Calculated properties

r2SCAN+rVV10 run on CdI2-type PdTe₂ (remark: without LO-TO splitting) finished: top zone-centre optical mode = 181 cm⁻¹